r2SCAN (our DFT code, on a learned potential's structure) predicts that the S-doped Σ13(320) boundary of molybdenum (S in interstice 1, large-volume Mo site vacant, S substituted for Mo at the small-volume site) has a grain boundary specific resistivity of 1.080 fΩ m².
LDA (SIESTA, unrelaxed, minimal basis) predicts that the Cu Σ27(115) GB containing a monovacancy at the expanded site has a grain boundary specific resistivity of 0.4679 fΩ m².
LDA (SIESTA, on a learned potential's structure, single-ζ) predicts that the Ru(20-23) GB with C_i at site 1 and C_i at site 2 has a grain boundary specific resistivity of 0.675 fΩ m².
LDA (CP2K, on a learned potential's structure) gives a Σ3(112) grain boundary in Mo with its roomy atom taken out, in a 2-fold cell a grain boundary specific resistivity of 0.87 fΩ m².
LDA (CP2K, unrelaxed, minimal basis) predicts that a Σ7 (123) boundary in copper with sulfur replacing the host atom at its largest-volume site has a grain boundary specific resistivity of 0.6266 fΩ m².
LDA (SIESTA, unrelaxed, minimal basis) gives the Cu Σ5(310) GB with interstitial C (site 2) and a vacancy (expanded site) a grain boundary specific resistivity of 1.278 fΩ m².
r2SCAN (CP2K, on a learned potential's structure) gives W Σ9(114) GB + Si_i (site 1) + C_i (site 3) a grain boundary specific resistivity of 1.641 fΩ m².
LDA (SIESTA, unrelaxed, basis: double-ζ polarised) predicts that a (10-12) grain boundary in Ru with S for its tight atom has a grain boundary specific resistivity of 0.6704 fΩ m².
LDA (SIESTA, unrelaxed, minimal basis) predicts that a Σ = 7 (111) twist boundary in copper with O occupying interstice 1 has a grain boundary specific resistivity of 0.3305 fΩ m².
r2SCAN (CP2K, on a learned potential's structure) gives the P-decorated Σ11(113) boundary in Cu (interstitial position 1) a grain boundary specific resistivity of 0.5529 fΩ m².
LDA (CP2K, on a learned potential's structure) gives a Σ11(113) grain boundary in Rh with H in hole 1 a grain boundary specific resistivity of 0.2471 fΩ m².
LDA (SIESTA, on a learned potential's structure, single-ζ) predicts that a Σ9(114) grain boundary in W with H in hole 1 and C in hole 3 has a grain boundary specific resistivity of 1.237 fΩ m².
LDA (SIESTA, on a learned potential's structure, single-ζ) gives a Σ3(111) twin boundary in molybdenum with carbon atoms occupying interstitial positions 1 and 3 a grain boundary specific resistivity of 1.076 fΩ m².
LDA (SIESTA, unrelaxed, minimal basis) predicts that the Σ5(310) W GB co-doped with Cl (interstitial position 1) and S (open substitutional position) in a cell 2 times the base size has a grain boundary specific resistivity of 0.6186 fΩ m².
LDA (SIESTA, on a learned potential's structure, single-ζ) predicts that a (20-21) grain boundary in ruthenium with oxygen occupying interstitial position 1 has a grain boundary specific resistivity of 0.767 fΩ m².
r2SCAN (CP2K, on a learned potential's structure, mesh ang: 28, transmission mesh ang: 130) gives a Σ5(310) grain boundary in Mo with O at interstitial site 1, C at interstitial site 3 and substitutional C at the tight site a grain boundary specific resistivity of 2.434 fΩ m².